Simulation summary

Within DFT-LDA, Sc2InYN4 in C2/m, no. 12 is found to have a mean electron mass of 0.42 m_e.
Within r2SCAN meta-GGA, AgCd2GaSe4 in I-42m, no. 121 is found to have a mean electron mass of 0.10 m_e.
Within r2SCAN meta-GGA, Be2CdZn2Se5 in R3m, no. 160 is found to have a mean electron mass of 0.16 m_e.
Within DFT (PBEsol), Cd3Zn3SeTe5 in P3m1 (remark: doubtful: the gap is so narrow that the bands may be inverted) is found to have a mean electron mass of 0.07 m_e.
LuSbO4 in I41/a, no. 88 was studied in HISS, where its mean electron mass equals 0.40 m_e.
Within r2SCAN meta-GGA, LaAuOS in Cmme, no. 67 (remark: doubtful) is found to have a mean electron mass of 0.37 m_e.
Within DFT (PBEsol), BaAl2SnO6 in R-3 is found to have a mean electron mass of 0.42 m_e.
LiNaAlGaS4 in I-4 was studied in TM, where its mean electron mass equals 0.37 m_e.
Y2InSbTe6 in Cm, no. 8 was studied in r2SCAN+D3(BJ), where its mean electron mass equals 0.36 m_e.
Within r2SCAN meta-GGA, Mg4NbBiN6 in Cm, no. 8 is found to have a mean electron mass of 0.52 m_e.
In5Al2As4P3 in R3m was studied in r2SCAN meta-GGA, where its mean electron mass equals 0.07 m_e.
Within HSE06 hybrid DFT, Ca4As2ClBr in P2/m (remark: doubtful) is found to have a mean electron mass of 0.36 m_e.
Within DFT-LDA, NaGaGeO4 in I-4, no. 82 is found to have a mean electron mass of 0.39 m_e.
Within r2SCAN meta-GGA, CaMgSe2 in P4/mmm, no. 123 is found to have a mean electron mass of 0.29 m_e.
Within DFT-LDA, KTlCu2Br4 in I222, no. 23 is found to have a mean electron mass of 2.70 m_e.
NaAuBaTe2 in P2/c, no. 13 was studied in r2SCAN meta-GGA (remark: doubtful), where its mean electron mass equals 0.40 m_e.